- VPd3 (Pm-3m), +2.25% uniaxial strain along [111], other dimensions held: r2SCAN (remark: not the ground state) magnetic moment 0.37 μ_B/atom
- LuScAu2O6 (P2/m), under biaxial strain of +1.5% in the (100) plane: mBEEF V/N 13.8 Å³/atom